Simulation summary

Substitutional lead on the aluminum site (next to 6 Al, 2 Cu and 6 Ni) in CoNi3Cu2Al6 [Amm2, no. 38] (1 of 12 replaced) was studied in SOGGA, where its energy of substitution equals 2.6 eV.

Within optPBE-vdW, the (010) surface of Ru2PtAl3 [Cmmm] (12.6 Å film) is found to have a work function φ of 4.9 eV.

Within N12-SX, ZnCdHg2Te4 [P-42m] (remark: doubtful: it includes the strain energy of another functional's geometry) is found to have an excess enthalpy over a mechanical mixture of P-43m ZnHg3Te4 and P-43m ZnCd3Te4 of 0.764 meV per atom.

A neutral Ir vacancy (8-fold site) in Sc4Ir3Ag [P4/mmm] (32-atom cell, from the pure elements) was studied in OFR2 (remark: doubtful: it includes the strain energy of another functional's geometry), where its E_form equals 2.4 eV.

Within DFT (LDA), Ba4PBiO(100) surface [I4mm, no. 107] (t_film = 10.2 Å) is found to have a valence band maximum below the vacuum level of 1.5 eV.

Nb4GaC2P(11-20) surface [P-6m2, no. 187] (t_film = 8.0 Å) was studied in v2-sregTM, where its density of states within about 0.2 eV of the Fermi energy equals 0.646 states/eV per atom.

Within optB86b-vdW, a 2D sheet of SnZnTe2 [P63mc, no. 186] (2-layer stack) is found to have a calculated lowest direct bandgap of 0.735 eV.

Within DFT-PBEsol, Cd2Zn3Se2Te3(010) surface [Cm, no. 8] (t_film = 8.6 Å) is found to have an E_vac − E_CBM of 3.8 eV.

PuIn(101) surface [P4/mmm, no. 123] (t_film = 10.5 Å) was studied in PBEsol+SOC (remark: doubtful: the cells may be in different spin or electronic states, so their differences needn't come from the stated change), where its net spin moment equals 2.7 μB per atom.

Within DFT (r2SCAN), a neutral yttrium monovacancy in YPd4P2 [P42/mnm, no. 136] (28-atom supercell) is found to have an average displacement of first-nearest-neighbor atoms away from the defect site of -0.013 angstrom and a largest atomic shift in the host crystal of 0.120 angstrom.

Within DFT-PBEsol, Ru3CuAl4 [P4/mmm, no. 123] is found to have a density of states within about 0.4 eV of the Fermi energy of 0.412 states/eV per atom, a Hill shear modulus of 105.3 GPa, a Hill-averaged Young's modulus of 267.7 GPa, an elastic constant C11 of 353.1 GPa, an elastic constant C12 of 91.57 GPa and an elastic constant C13 of 141.7 GPa.

Within MS1, the neutral carbon interstitial in Ti3Pt2PdZnIn2 [Amm2, no. 38] (27-atom supercell) is found to have a density of states within about 0.4 eV of the Fermi energy of 0.561 states/eV per atom.

ZrTiAg8 [C2/m, no. 12] was studied in SevenNet-l3i5 (machine-learned potential), where its E_form equals 0.0 eV per atom.

A neutral sulfur self-interstitial in Zr4AsN2S [P-6m2, no. 187] (relative to the pure elements, supercell of 32 atoms) was studied in DFT-PBEsol, where its E_form equals 3.2 eV.

Within hybrid DFT (HSE06), YScAg4(110) surface [P4/mmm, no. 123] (t_film = 10.1 Å) is found to have a work function φ of 3.8 eV.

InAl5As5Sb [Cm] was studied in HISS, where its calculated maximum bandgap in the neighbourhood of the Fermi energy equals 2.020 eV and its calculated electronic gap between occupied and empty levels equals 2.020 eV.

Substitutional zinc on the aluminum site in CaAu2Al [Pnma, no. 62] (1 of 8 replaced) was studied in PET-OMat-S (machine-learned potential), where its energy of substitution equals 0.4 eV.

NbWMo2C2 [P21, no. 4] was studied in SevenNet-l3i5 (machine-learned potential), where its Hill shear modulus equals 80.09 GPa, its Hill-averaged Young's modulus equals 216.7 GPa, its Voigt-Reuss-Hill Poisson ratio ν_VRH equals 0.353, its longitudinal wave velocity of the polycrystalline aggregate equals 5.804 km/s, its transverse acoustic velocity vT in polycrystalline form equals 2.766 km/s and its θD^el equals 393.7 K.

Within PET-OMat-S (machine-learned potential), VCrFe10Pd4 [Cmmm, no. 65] (remark: doubtful: it relaxed to a cell whose proportions differ from the given one's by over 8%) is found to have a Hill shear modulus of 27.75 GPa, a Hill-averaged Young's modulus of 77.95 GPa, a frequency of the highest optical mode at Γ in the computed cell of 270.9 1/cm, an excess enthalpy over a mechanical mixture of I4/mmm CrFe5Pd2 and I4/mmm VFe5Pd2 of 4.624 meV per atom, a Voigt-Reuss-Hill Poisson ratio ν_VRH of 0.405 and a longitudinal wave velocity of the polycrystalline aggregate of 4.425 km/s.

The (010) surface of Y2FeC2 [C2/m] (10.0 Å film) was studied in DFT-PBEsol, where its surface energy σ equals 1.4 J/m^2.

Within DFT (r2SCAN), a neutral Pd vacancy (site 4 of 4) in Pd9Ni2Te [P4/mmm] (24-atom cell) (remark: doubtful: the cells may be in different spin or electronic states, so their differences needn't come from the stated change) is found to have a density of states within about 0.4 eV of the Fermi energy of 0.933 states/eV per atom, a spin polarization around the Fermi energy of -33.86 %, a net spin magnetic moment per cell of 8.032 Bohr magnetons and a maximum site-projected spin moment of 1.205 Bohr magnetons.

A neutral palladium monovacancy in PtPdNi4 [F-43m, no. 216] (24-atom supercell) was studied in DFT (r2SCAN) (remark: doubtful), where its density of states within about 0.4 eV of the Fermi energy equals 1.135 states/eV per atom and its net spin magnetic moment per cell equals 15.28 Bohr magnetons.

Within AM05, MnFe2Pd3Ni3 [R32] is found to have a net spin moment of 1.4 μB per atom.

Within DFT (r2SCAN), cubic Ca2Sn is found to have an E_form of -0.8 eV per atom.